Compound & Symmetry & Case & Theory & Ionization potential [eV] \\
\hline
Zr2RhIrGeTe & Pmm2 & (100) surface & DFT-r2SCAN & 3.5 \\
orthorhombic GaAl₂F₇ & #26 & (100) surface & DFT-r2SCAN & 4.3 \\
pyrite-type CdSe₂ & - & (100) surface & DFT-r2SCAN & 5.2 \\
orthorhombic HfSn₂SeS₃ & #62 & (001) surface & r2SCAN+rVV10 & 4.6 \\
monoclinic Tl₃InSb₂Te₂Se₄ & #12 & (201̄) surface & DFT-r2SCAN & 4.6 \\
tetragonal CdGaAlSiAs₄ & #113 & (102) surface & DFT-r2SCAN & 5.4 \\
orthorhombic AgSi₂SbAs₂ & #36 & (100) surface & r2SCAN+rVV10 & 5.1 \\
rhombohedral Sc₃MoO₆ & #148 & (112̄3) surface & r2SCAN+U & 4.8 \\